Crystal  Symmetry  System  Functional  Remark  Mean electron mass [electron masses]  expt.
InSc4N5  R3m  -  PBE  -  0.34  -
GaP  R-3m  -  r2SCAN+D3(BJ)  -  0.28  GaP (zincblende, F-43m): electron mass 0.35 m_e (X minimum)
Ga2Al2SbPAs2  Aem2  -3% biaxial strain in the (010) plane  PBEsol  doubtful: the gap is so narrow that the bands may be inverted  0.14  -
SnGe4SiN8  C2/m  -  PBE  -  0.18  -